DFT results

Crystal, Space group, System, Theory, Calculated band gap [eV]
F, P63/m, at 4 GPa, evGW@r²SCAN, 13.25
MgCdZn3O5, Imm2, -, DFT-HSE06, 2.24
In4NP2As, R3m, at 6 GPa, DFT-HSE06, 0.00
tetragonal PdPtSn4, P4/mmm, -, mBEEF, 0.00
tetragonal Pb3HgSe4, P4/mmm, -, DFT-HSE06, 0.00
hexagonal ZrPtGa, P6_3/mmc, [11-20] axis strained uniaxially by +1.5%, DFT-HSE06, 0.00
rhombohedral Zr2ZnN, R-3m, -, r²SCAN+D3(BJ)-ATM, 0.00
tetragonal Ba3Ti2S7, I4/mmm, in the unit cell of Ba3Hf2S7, DFT-r2SCAN, 0.15